Calculated properties

1. AlFe<sub>2</sub>Ti (P4/mmm): LDA atomic volume 11.6 Å³ per atom
2. PdMnFe<sub>2</sub> (Fm-3m): LDA net spin moment 2.14 μ_B/atom